formula  symmetry  system  method  remark  result
diffusion of the pair of substitutional B and a vacancy on Si sites in bulk tetragonal MoSi2  -  -  DFT (PBEsol)  the same calculation in r2SCAN missed its lab check  migration activation energy 0.61 eV
diffusion of the substitutional Ta–V_Al complex along the [1-10]-axis Σ3 (111) symmetric tilt grain boundary of IrAl (CsCl type)  -  -  RPBE  not checked against measurements  E<sub>m</sub> along [1-10] 2.10 eV; E<sub>m</sub> along [11-2] 2.10 eV; excess migration barrier over bulk for the easiest direction -1.81 eV; migration barrier in the easiest direction minus the bulk's, plus the segregation energy -2.09 eV
Nb<sub>4</sub>N<sub>3</sub>  I4/mmm, #139  interstitial silver (Ag<sub>i</sub>) diffusion  r2SCAN meta-GGA  not checked against measurements  in-plane migration barrier, (001) plane 3.17 eV; upper bound on the migration barrier for three-dimensional diffusion 4.08 eV; highest saddle-point energy along the Ag diffusion path relative to bulk Ag 9.18 eV
Ni<sub>3</sub>Si  Pm-3m, #221  vacancy-mediated lithium diffusion, on the Ni sublattice, in a pair with one Ni vacancy  PBEsol on r2SCAN geometries  not checked against measurements; an upper bound; activation energies built on it missed their lab check  migration energy for three-dimensional diffusion 1.03 eV; highest saddle-point energy for solute jumps, relative to the most stable solute–vacancy pair 0.48 eV
the Si adatom on Ni/Si-terminated δ-Ni2Si(101)  -  ideal cut, lowest-energy termination  r2SCAN meta-GGA  this method missed its lab check on pure metals' adatoms  migration barrier parallel to [010] 0.78 eV; total activation energy of diffusion (E<sub>form</sub> + E<sub>mig</sub>) in the [010] direction, stoichiometric crystal at 300 °C 1.04 eV
NbSi2  P6222  Sn migration by the vacancy mechanism, on Si's site, paired with a vacancy of Si  optB86b-vdW on r2SCAN geometries  not checked against measurements; activation energies built on it missed their lab check  E<sub>m</sub> along [1-10] 0.90 eV; upper bound on the migration barrier for three-dimensional diffusion 1.00 eV; highest saddle-point energy for solute jumps, relative to the most stable solute–vacancy pair 0.65 eV
MoP  P-6m2  La migration by the vacancy mechanism, on Mo's site, paired with a vacancy of Mo  PBEsol on r2SCAN geometries  not checked against measurements; a structure wasn't relaxed in its final electronic state; a saddle isn't fully relaxed; an upper bound; activation energies built on it missed their lab check  in-plane migration barrier, (001) plane 4.14 eV; upper bound on the migration barrier for three-dimensional diffusion 5.74 eV; highest saddle-point energy for solute jumps, relative to the most stable solute–vacancy pair 1.27 eV
TiSi2  Cmcm  V migration by the interstitial mechanism, axes a < c < b  RPBE on r2SCAN geometries  not checked against measurements  E<sub>m</sub> along [100] 2.19 eV; in-plane migration barrier, (010) plane 2.32 eV; upper bound on the migration barrier for three-dimensional diffusion 3.25 eV; highest saddle-point energy along the V diffusion path relative to bulk V 4.65 eV
diffusion of the W vacancy along the (112)[1-10] symmetric tilt grain boundary in C11b WSi2  -  -  r2SCAN meta-GGA  not checked against measurements  E<sub>m</sub> along [1-10] 3.93 eV
Nb<sub>2</sub>N  P-31m, #162  interstitial lithium (Li<sub>i</sub>) diffusion  optB86b-vdW on r2SCAN geometries  not checked against measurements  in-plane migration barrier, (001) plane 1.36 eV; migration energy for three-dimensional diffusion 1.55 eV; highest saddle-point energy along the Li diffusion path relative to bulk Li 4.93 eV
IrO<sub>2</sub>  P4<sub>2</sub>/mnm, #136  interstitial lithium (Li<sub>i</sub>) diffusion  optB86b-vdW on r2SCAN geometries  not checked against measurements  E<sub>m</sub> along [001] 0.20 eV; migration energy for three-dimensional diffusion 2.00 eV; highest saddle-point energy along the Li diffusion path relative to bulk Li -1.08 eV
Mo<sub>3</sub>Al  Pm-3n, #223  vacancy-mediated tin diffusion, on the Mo sublattice, in a pair with one Mo vacancy  optB86b-vdW on r2SCAN geometries  not checked against measurements; an upper bound; activation energies built on it missed their lab check  E<sub>m</sub> along [010] 3.94 eV; upper bound on the migration barrier for three-dimensional diffusion 4.17 eV; highest saddle-point energy for solute jumps, relative to the most stable solute–vacancy pair 2.46 eV